Computed values

[r²SCAN+rVV10] β-Si3N4(0001) covered with NH2 (6.0 nm⁻²) and NH (6.0 nm⁻²), band of the Si-N stretch of NH2 bonded to Si (2 modes per cell) at the reacting site before the step N-HfCl(NH2)2* + NH3 → N-Hf(NH2)3* + HCl (earlier: HfCl4 binds at N-H and loses Cl as HCl, then NH3 replaces the grafted group's Cl with NH2, releasing HCl (twice)), 1.5 nm² surface cell: avg. bond length (stretching bonds) = 1.732 angstrom, Cartesian IFC between the bonded atoms in the bond direction = 19.3 eV/Å²
[r²SCAN molecular dynamics] fluorine-modified monoclinic ZrO2(-111) (formerly bare, O substituted by 2 F, 0.8 per nm²), recoil ejection of F from the surface, 8.194 eV F recoil perpendicular to and away from the surface, site 0.18 Å below the outermost atom, 2 F–Zr surface bonds, cell area 1.33 nm², 0 K, one run (remark: the fragment may still share charge with the slab where its flight was stopped): instantaneous Ek of F in the surface-normal direction at 6.01 fs = 7.32 eV, instantaneous Ek of F in the surface-normal direction at 12.57 fs = 5.83 eV, instantaneous Ek of F in the surface-normal direction at 18.66 fs = 4.70 eV, instantaneous Ek of F in the surface-normal direction at 26.87 fs = 3.64 eV, instantaneous Ek of F in the surface-normal direction at 36.12 fs = 2.88 eV, instantaneous Ek of F in the surface-normal direction at 44.61 fs = 2.41 eV
[PBEsol ΔSCF on r²SCAN+rVV10 geometries] amorphous HfO2 surface with OH at an areal density of 6.7 nm⁻², Si atom (bonded to 3 H and N) of intact adsorbed SiH3(NMe2), areal coverage of 0.84 per square nanometer (remark: not checked against measurements; one small patch, and a learned potential made the glass): core-level Si 2p3/2 binding-energy shift (relative to Si bonded to 3 H and N in gaseous SiH3(NMe2)) = -0.86 eV
[binary-encounter-Bethe (BEB) theory on G0W0 levels//ωB97X-D3(BJ)] gaseous SiCl2(PMe3), name: dichloro(trimethylphosphine)silicon (remark: this method missed its lab check): maximum of the total ionization cross section σ_ion(E) for electron collisions = 24.4 Å²
[HSE] O-decorated V_N near the interface between Al2O3 and Al0.25Ga0.75N(0001), depth 1.5 Å in the Al0.25Ga0.75N, Ga-polar (0001) face against Al2O3, interface 1 (remark: one site in one model; shallow levels aren't counted): lowest-energy charge state over the entire Al0.25Ga0.75N bandgap = 1 e
[r²SCAN] hydrogen interstitial defect in a-In-Si-O, In/Si = 5/1, 155-atom cell, configuration 1, Fermi energy at the conduction band edge, ½H2 reference (remark: a learned potential made the glass; not checked against measurements): defect formation energy at the lowest-energy site, q = +1 = -1.33 eV, energy of formation at the most favourable site (charge -1, only the hydride included at -1) = 0.76 eV
[LC-ωPBE-D3(BJ)/SMD//B3LYP-D4 with no outer waters] aqueous conversion of [TiF3(OH)(H2O)2]⁻ (octahedral, doublet) to [TiF3(OH)(H2O)]⁻ (trigonal bipyramidal, doublet), balanced with H2O(l) (remark: not checked against measurements): ΔG° at 25 °C = 1.7 kJ/mol
[harmonic transition-state theory on r²SCAN+rVV10//rev-vdW-DF2] reaction Rh(CH2CHCH2)(CO)2* → Rh(CH2CHCH2)(CO)* + CO* on Si-terminated MnP-type RhSi(011) (axes b < a < c) precovered with 7.6 I per nm², supercell area of 1.58 nm² (remark: the same calculation in rev-vdW-DF2 missed its lab check on clean surfaces' barriers; may be too fast, as any rise to the separated fragments isn't counted): log10(reaction probability per collision from the gas) at 300 °C, site blocking by the layer ignored = -8.2